According to HSE06, KMgSbBr4Cl2 [C2, monoclinic] has a mean interatomic distance between chlorine and its 2 nearest neighbouring atoms of 2.601 Å and a mean interatomic distance between bromine and its 2 nearest neighbouring atoms of 2.747 Å.

According to r2SCAN, HgIn2PbCl4 [C2/m] has a mean interatomic distance between chlorine and its 2 nearest neighbouring atoms of 2.924 Å.

At the r2SCAN+D3(BJ) level, OsOBrCl [C2/c, monoclinic] shows a mean interatomic distance between chlorine and its 2 nearest neighbouring atoms of 2.395 Å and a mean interatomic distance between bromine and its 2 nearest neighbouring atoms of 2.534 Å.

According to r2SCAN, TiAlBr5Cl [P1, triclinic] has a mean interatomic distance between chlorine and its 2 nearest neighbouring atoms of 2.415 Å.

According to r2SCAN, TiAlBr2Cl4 [P-1, triclinic] has a mean interatomic distance between chlorine and its 2 nearest neighbouring atoms of 2.401 Å.

At the HSE06+D3 level, ordered ZrI2Br0.25Cl0.75 [Cm, monoclinic] shows a mean interatomic distance between chlorine and its 2 nearest neighbouring atoms of 2.523 Å and a mean interatomic distance between bromine and its 2 nearest neighbouring atoms of 2.670 Å.

At the r2SCAN+D3(BJ) level, Br2ICl [C2/m, monoclinic] shows a mean interatomic distance between chlorine and its 2 nearest neighbouring atoms of 2.524 Å and a mean interatomic distance between iodine and its 2 nearest neighbouring atoms of 2.657 Å.